Calculated properties

Calculations on Janus monolayer PbGeS2 of SnS type with Ge–S in the top sublayer and Pb–S in the bottom sublayer (initialized with a polar distortion and relaxed) with LDA (remark: not checked against measurements) yield a valence-band maximum (VBM) vs. vacuum above the slab of -5.244 eV and a conduction band minimum relative to the top vacuum level of -4.029 eV. With r²SCAN with HSE06 band edges, we obtain for magnesium-site cobalt in cubic Zn3MgSe4 (#215) (alloy with ordered site occupancies, growth conditions best suited to forming the defect, μ_Co − μ_Co(elemental) = -0.13 eV, μ_Mg − μ_Mg(elemental) = -2.42 eV) (remark: not converged with the cell's size; not checked against measurements) an E_form at the VBM (q = +1) of -0.09 eV. Calculations on the complexation of aqueous [MoO(OH)3(H2O)] by C2H2O4 to form [MoO(C2O4)(OH)(H2O)2] with loss of H2O (ligand, in any protonation state: oxalate) with ωB97M-V/C-PCM//B3LYP-D4 with no outer waters (remark: not checked against measurements, and ωB97M-V/SMD's mean absolute error on binding constants is 9.3 log units) yield a decadic logarithm of K_eq at 25 °C of 7.9. With PBEsol, we obtain for the band of the O-H stretch of OH bonded to Ga and In (mixed with the O-H stretch of OH bonded to two Zn; one mode per cell) at the reacting site after the step O-H* + O-SiH3* → (O)2SiH2* + H2 (earlier: SiH3(NiPr2) binds at O-H and loses NiPr2 as HNiPr2) on amorphous InGaZnO4 with 6.9 OH/nm² (in-plane cell area of 1.2 nm²) (remark: not checked against measurements; one small patch, and a learned potential made the glass; the product may have lower forms) an infrared intensity I_⊥ (per cell, field perpendicular to the surface plane) of 13 km/mol. With transition-state theory on r²SCAN+rVV10, we obtain for an isolated Cu adatom on Al(111) under 3% biaxial tensile strain (remark: not checked against measurements; the prefactor is assumed, and may be tenfold off) an exchange rate per path with a surface atom at 25 °C of 3.5e+08 s⁻¹, an exchange rate per path with a surface atom at 100 °C of 2.1e+09 s⁻¹, an exchange rate per path with a surface atom at 250 °C of 1.7e+10 s⁻¹ and an exchange rate per path with a surface atom at 400 °C of 5.2e+10 s⁻¹. Calculations on gaseous NiCp2 (name: bis(cyclopentadienyl)nickel) with binary-encounter-Bethe (BEB) theory on G0W0 levels//ωB97X-D3(BJ) (remark: not checked against measurements) yield an electron-impact TICS at 8 eV of 0.177 Å², an electron-impact TICS at 10 eV of 1.03 Å², an electron-impact TICS at 12 eV of 2.44 Å², an electron-impact TICS at 15 eV of 5.41 Å², an electron-impact TICS at 20 eV of 11.0 Å² and an electron-impact TICS at 30 eV of 19.4 Å². With PBEsol, we obtain for the perovskite modification of GdScO3 ((111) epilayer with -2% biaxial strain, sp. gr. P21/c) (remark: not checked against measurements) a frequency of the lowest optical mode at Γ in the 20-atom cell without LO-TO splitting of 81 cm⁻¹ and a max. optical phonon freq. at Γ (20-atom cell, no NAC) of 674 cm⁻¹. With HSE06, we obtain for tantalum-site platinum in Aurivillius-phase SBT (#36) (remark: a lower state may be missing) a q_min (lowest stable charge state) of -3 e. With r²SCAN+rVV10 on rescaled r²SCAN geometries, we obtain for S trapped at a vacancy in Pt (Fm-3m) (vacancies in equilibrium, under 1 bar each of H2S and H2, if no compound forms) (remark: not checked against measurements; run without spin, though r2SCAN would give the crystal moments) a common logarithm of the equilibrium S-to-host atom ratio in solid solution at 100 °C of -17.6, a common logarithm of the equilibrium S-to-host atom ratio in solid solution at 400 °C of -10.4 and a common logarithm of the equilibrium S-to-host atom ratio in solid solution at 800 °C of -7.0. With r²SCAN+rVV10, we obtain for 3.3 HF nm⁻² on initially bare hexagonal La2O3(0001) (surface area of 1.20 nm² per cell) (remark: a rebuilt layer, which a real surface needn't reach) a pre-modification mean Bader charge of surface La that becomes bonded to 1 added F of 2.08 e, a mean net atomic charge (Bader) after modification, surface La with 1 added F neighbors of 2.12 e, a mean interatomic distance, prior to modification, along the La–O back bonds that stay intact, for surface La binding 1 added F of 2.490 Å and a final mean length of surviving La–O back bonds at surface La coordinated by 1 added F of 2.431 Å. With RPBE//rev-vdW-DF2, we obtain for the surface step Si3H8(ads) → SiH3SiH2(ads) + SiH3(ads) on Co/Si-terminated CoSi(100) with a preadsorbed CH2CHCH2 coverage of 3.4 nm⁻² (in-plane cell area 1.17 nm²) (remark: the layer rearranges into a higher form than its reference, and a lower one may exist; the barrier may be far too high, as the path may not begin at the reactant's lowest pose; a lower path, on which other bonds change too, may exist) a reverse activation barrier from the separately adsorbed products of 2.48 eV. Calculations on a surface W atom (bonded to 10 W, and to Al of the adsorbate; level with the adsorbate-free surface's top heavy atom; one of 2 alike) beside the adsorbed product of the step AlHMe2 → AlMe2* + H* on clean W(110) surface (areal coverage of 0.88 per square nanometer) with PBEsol ΔSCF on r²SCAN+rVV10 geometries (remark: its lab check passed, but had no case like this; the product may have lower forms) yield a W 4f7/2 binding energy (referenced to the Fermi level, calibrated to one measured line) of 31.05 eV and a W 4f7/2 chemical shift referenced to the substrate's own W 4f7/2 line of -0.34 eV. With DD-RSH-CAM, we obtain for the platinum interstitial in wurtzite cadmium selenide (#186) (remark: a lower state may be missing; spin-orbit coupling matters here, and is left out; less sure for a partly filled d or f shell; this method missed its lab check) an E(2+/+) - E_VBM of 0.60 eV, an E_CBM - E(2+/+) of 1.51 eV, an E(+/0) - E_VBM of 0.88 eV and a donor ionization energy (+/0) of 1.23 eV. Calculations on S on C's site next to a vacancy of Si in 4H-SiC (P63mc) (4H polytype, charge +1, spin 3/2, on the hexagonal site of Si and the quasi-cubic site of C, about Cs symmetry, nucleus: Si with 4 C at 1.84 to 1.89 Å, 1.84 Å from the atom with the most spin) with r²SCAN on HSE06 geometries (remark: a state with opposed spins is lower; the ground state is unsure) yield an atomic spin population (Voronoi partitioning) of 0.006 electrons. Calculations on SiMe4 adsorbed on bare Pd(111) (associative (non-dissociative) adsorption at 0.95 nm⁻²) with r²SCAN+rVV10 (remark: this method missed its lab check) yield an E_ads (negative for stable adsorption) of -0.74 eV. With r²SCAN ΔSCF on r²SCAN+rVV10 geometries, we obtain for a C atom (in C2H5Zn; bonded to 3 H and C) of reacted ZnEt2 (split into C2H5Zn (on Ta) and C2H5 (on Ta)) on clean Ta(110) surface (areal coverage of 0.81 per square nanometer) (remark: not checked against measurements; other products may be lower; a charge-transfer final state, so the main line may lie higher) a ΔBE (C 1s, adsorbate-free surface WF added) vs. C bonded to 3 H and C in DEZn gas of -1.17 eV and a final-state (screening) part of the C 1s shift (relative to C bonded to 3 H and C in gaseous ZnEt2, after adding the adsorbate-free surface's work function) of -1.72 eV.